Computed values

| crystal | symmetry | theory | net magnetic moment [μB per atom] |
|---|---|---|---|
| orthorhombic dilead trioxide | Pcca, No. 54 | r2SCAN meta-GGA | 0.00 |